Computed values

Formula	Space group	System	Method	Result	experimental value
Mg2MnWO6	R3	transition: Néel	r2SCAN+U fit to orders, Monte Carlo	antiferromagnetic ordering temperature T_N by total-energy mapping 5 K	-
CrReMn2H2	C2/m	-	PBE	maximum atomic magnetic moment μ_max 0.49 μB; μ0M 0.00 T; Fermi-level spin polarization magnitude 0.0 %; ferromagnetic stabilization energy relative to the lowest competing magnetic order -2 meV per magnetic atom	-
Sr2AlUO6	P21/c	-	r2SCAN	cell volume per atom 13.1 A^3/atom	-
NaYW2O8	I-4	-	HSE06	computed min. direct gap 5.46 eV	-
Na3Tl2Pb2F9	C2/m	-	r2SCAN	net magnetization 0.00 μB/atom	-
Cs3K(O2)2	Pm	-	r2SCAN	signed distance to the hull of all other phases (positive above) 17 meV/atom	-
C15 TaBe2	-	-	r2SCAN	crystallographic density Dx 9.59 g/cm^3; signed distance to the hull of all other phases (positive above) 31 meV/atom; energy of cohesion 5.40 eV per atom; DOS at the Fermi level 0.41 per eV per atom	density = 8.95 g/cm³ (given as specific gravity)
KNiCl3 (potassium trichloronickelate(II))	R-3c	-	r2SCAN+U+rVV10	maximum atomic magnetic moment μ_max 1.64 μB; μ0M 0.00 T; ferromagnetic stabilization energy relative to the lowest competing magnetic order -123 meV per magnetic atom	-
TlFeCl4	R3	-	r2SCAN+U+rVV10	cell volume per atom 25.0 A^3/atom	-
CsCu2VS4	Ama2	-	HSE06	computed min. direct gap 2.31 eV	-
Mg5Tl	Cm	-	r2SCAN	formation energy per atom 0.00 eV per atom	-
YMg3	R-3m	-	PBE	net magnetization 0.00 μB/atom	-
Na2CN2 (sodium carbodiimide)	C2/m	-	r2SCAN	cell volume per atom 12.8 A^3/atom	-
MnAg2Hg2	C2/m	-	r2SCAN	formation energy per atom 0.09 eV per atom	-
CoO(OH) (cobalt(III) oxide hydroxide)	Pmn21	-	r2SCAN+U	crystallographic density Dx 5.58 g/cm^3; signed distance to the hull of all other phases (positive above) 19 meV/atom	CoO(OH) (R-3m): density = 4.6 g/cm³
O3-type potassium chromite	-	-	r2SCAN+U	crystallographic density Dx 4.26 g/cm^3; signed distance to the hull of all other phases (positive above) -68 meV/atom	-